Simulation summary

## Sn₃NiIr₇Ge in Cm, monoclinic
r2SCAN meta-GGA results
density of states within about 0.4 eV of the Fermi level: 0.565 states/eV per atom
energy of mixing from Ir7NiGe4 and Ir7NiSn4 in the C2/m structure: 20.51 meV/atom

## Al₃NiTi in Cmcm, orthorhombic
AM05 results
density of states within about 0.4 eV of the Fermi level: 0.695 states/eV per atom

## Al₅Ag₇Y in C2, monoclinic, neutral Ag-on-Al antisite defect (site 1 of 3), cell size N_atoms = 26
DFT (PBEsol) results
density of states within about 0.4 eV of the Fermi level: 0.320 states/eV per atom

## Ga₂Ru₂YC in P4/mmm, tetragonal
DFT (PBEsol) results
density of states within about 0.4 eV of the Fermi level: 0.445 states/eV per atom

## BiTiSe₂ in P6̄m2, hexagonal
r2SCAN meta-GGA results
density of states within about 0.4 eV of the Fermi level: 0.370 states/eV per atom
spin polarisation near the Fermi level: 26.71 %
largest spin moment on one atom: 0.729 μB

## 4H(a)-TaSe₂
rev-vdW-DF2 results
density of states within about 0.4 eV of the Fermi level: 0.677 states/eV per atom

## InTeS in Cmcm, Bi substituting for Te, 1 in 12
WC results
density of states within about 0.4 eV of the Fermi level: 0.212 states/eV per atom

## PdTi₂ZrSi₄ in Pm, monoclinic, substitutional Ge on the Si site (next to 2 Pd, 2 Si and 4 Ti), 6.25% Ge substitution
DFT (PBEsol) results
density of states within about 0.4 eV of the Fermi level: 0.479 states/eV per atom

## SrCa2Zn2Ga2 in R-3m
vdW-DF3-opt2 results
remark: doubtful
density of states within about 0.4 eV of the Fermi level: 0.441 states/eV per atom

## Al₂Zr₃HfC₂ in P3m1, trigonal, neutral Al vacancy (next to 6 Al and 6 Zr), cell size N_atoms = 32
r2SCAN meta-GGA results
density of states within about 0.4 eV of the Fermi level: 0.396 states/eV per atom

## WCo₂Ge₂ in Fmmm, orthorhombic
r2SCAN+rVV10 results
density of states within about 0.4 eV of the Fermi level: 0.734 states/eV per atom

## In₂Zn₃Ge₃N₈ in Cmm2, orthorhombic, substitutional O on the N site (next to 1 In and 3 Zn), 1 of 16 replaced
DFT (PBEsol) results
density of states within about 0.4 eV of the Fermi level: 0.092 states/eV per atom

## AgSn2TeSe3 in R-3m, neutral Se-on-Ag antisite, 28-atom cell
OFR2 results
density of states within about 0.4 eV of the Fermi level: 0.364 states/eV per atom

## Ga₃Au₄La₂Si in C222, orthorhombic, substitutional Cu on the Au site (site 1 of 3), 1 of 12 replaced
HISS results
density of states within about 0.4 eV of the Fermi level: 0.383 states/eV per atom

## AlIn₂Sb₃ in Cmc2₁, orthorhombic, substitutional Mg on the Al site, 1 of 4 replaced
vdW-DF2 results
density of states within about 0.4 eV of the Fermi level: 0.349 states/eV per atom

## Al₇Ti₄Ge in C2, monoclinic, intermediate pair configuration
r2SCAN meta-GGA results
density of states within about 0.4 eV of the Fermi level: 0.463 states/eV per atom
interaction energy of the pair (negative for attraction): 0.088 eV